| crystal | case | theory | remark | quadrupole coupling C_Q of ¹⁷O [MHz] |
|---|---|---|---|---|
| amorphous InGaZnO4 (cooled at 270 K/ps) | O atom (bonded to 3 Ga and 1 Zn; to 2 Ga and 1 Zn without the defect; 3.66 Å from the defect) at interstitial H (charge -1; as a hydroxyl; nearest metals Zn at 2.3 Å, In at 2.5 Å, In at 2.6 Å, In at 2.7 Å and In at 2.9 Å) | HSE06 on r2SCAN geometries | such values missed their lab check; a learned potential made the glass; metals trap two of the electrons, and in HSE06 such forms are almost never as stable as charge +1 | 2.72 |
| amorphous oxide with a metal composition of In:Ga:Zn = 2:2:1 | O atom (bonded to 3 In; 2.89 Å from the defect) at interstitial H (charge +1; as a hydroxyl; nearest metals Ga at 2.4 Å, In at 2.5 Å, Zn at 2.8 Å, Ga at 2.9 Å and In at 3.4 Å) | HSE06 on r2SCAN geometries | such values missed their lab check; a learned potential made the glass | 4.63 |